1. Nb6CN2 [P-31m, No. 162]: BLYP near-Fermi-level density of states (DOS, window half-width ≈ 0.2 eV) 0.395 states/eV per atom
2. TaGe2 [P6222, No. 180]: DFT-r2SCAN unit-cell edge length a 4.971 angstrom, c 6.741 angstrom, density 11.27 g/cm^3, average nearest-neighbor distance 2.659 angstrom, shortest distance between tantalum and a neighbouring atom 2.673 angstrom; vs experimental value: a = 4.948 Å (CrSi2 type), density 11.28 g/cm³ (CrSi2 type, pycnometric)
3. Ga9NAs8 [P31m], +0.8% biaxial strain in the (10-10) plane: PET-MAD-S 1.6+D3(BJ) (machine-learned potential) atomic volume 21.2 Å3/atom
4. TiAg2Au [I4/mmm, No. 139]: DFT-r2SCAN (remark: doubtful: it relaxed to a cell whose proportions differ from the given one's by over 8%) lowest zone-centre optic mode frequency (negative when imaginary) 95.95 cm^-1
5. ordered ZnS0.8Te0.2 [Imm2, No. 44]: TASK m_e* 0.23 m_0
6. In6P5As [C222, No. 21]: PET-MAD-S 1.6 (machine-learned potential) enthalpy of formation -0.37 eV per atom
7. HfTiC [Fmmm, No. 69]: PBEsol+DMFT calculated bandgap 0.00 eV
8. TaIrRhAl [R3m]: PBEsol+DMFT largest lasting magnetic moment of any d shell in the paramagnetic regime 0.088 μB, largest instantaneous d-shell magnetic moment 1.121 μB, quasiparticle mass enhancement factor m*/m_b 1.053
9. SrMgZn3 [I-4m2]: PET-MAD-S 1.6 (machine-learned potential) atomic volume 21.7 Å3/atom
10. NaScMnCl6 [P312, No. 149]: DFT-HSE06 enthalpy of formation -2.03 eV per atom
11. HfZr2 [P-62m, No. 189]: HISS near-Fermi-level density of states (DOS, window half-width ≈ 0.2 eV) 0.511 states/eV per atom
12. TaSn [I4/mmm, No. 139]: PET-OMat-S (machine-learned potential) atomic volume 22.9 Å3/atom
13. Cd3GeI8 [R-3m, No. 166], ε_biax = +1% in the (0001) plane, all other strains zero: rVV10 (remark: without LO-TO splitting) highest phonon wavenumber at q = 0 (without LO–TO splitting) 140 cm^-1
14. GaAl2As2Bi [I-4m2]: PBEsol on HSE06 bands with spin–orbit coupling isotropically averaged electron mobility μ_e at 300 K 12870 cm²/(V s), 300 K electron mobility parallel to the basal plane 13680 cm²/(V s), 300 K electron mobility along the crystallographic c-axis 11250 cm²/(V s), μ_h (300 K, directional average) 2227 cm²/(V s), basal-plane hole mobility at 300 K 2981 cm²/(V s), μ_h along c at 300 K 718.6 cm²/(V s)
15. CuPb2As3 [Cc, No. 9], ε_biax = +3% in the (010) plane, all other strains zero: DFT (LDA) calculated bandgap 0.00 eV
16. HfNb3CN3 [Amm2, No. 38]: DFT-PBEsol atomic volume 10.9 Å3/atom